DFT results

crystal	symmetry	case	functional	remark	result
monoclinic SnMo2O5	Cc, no. 9	-	r²SCAN+rVV10	-	heat of formation -1.82 eV/atom
monoclinic Ag3InHfO5	C2/m, no. 12	-	r2SCAN meta-GGA	-	calculated minimum direct band gap 1.25 eV
triclinic NiFeHTeO6	P1, no. 1	-	a test of r²SCAN+U's magnetic order (no splitting calculated)	not an altermagnet	mean altermagnetic spin-splitting energy calculated with the HSE06 hybrid functional 0.000 eV
L12 ScRh3	-	-	r2SCAN meta-GGA	-	ρ_calc 9.93 g cm⁻³; decomposition energy (negative if stable) -45 meV per atom; cohesive energy (E_coh) 5.73 eV/atom; electronic density of states at the Fermi level N(EF) 0.87 per eV per atom
PbHg2F6	Cmce	(130) surface	r2SCAN meta-GGA	perhaps lowered by a distortion	surface energy σ 0.31 J m⁻²
orthorhombic ZrTi2C	Cmcm, no. 63	-	r2SCAN meta-GGA	-	net spin moment 0.00 Bohr magnetons per atom
TeS2	P212121	-	r²SCAN+D4	-	V/N 30.1 A^3/atom
Be2B2O5	P21	-	HSE06 hybrid DFT	-	calculated minimum direct band gap 10.39 eV